Calculated properties

Q: What does GGA-PBEsol give for Zr(In) in zinc-blende InAs in F-43m (net charge +1 e)?
A: The distance from Zr to As (the 4 nearest As) is 2.61 Å.